crystal & space group & theory & remark & maximum zone-center phonon frequency (no LO-TO splitting) [cm⁻¹] \\
\hline
PbZnS2 & P4/mmm & SOGGA & without LO-TO splitting & 245 \\
Ni4VSi3 & Cmm2 & MACE-MPA-0 (machine-learned potential) & without LO-TO splitting & 334 \\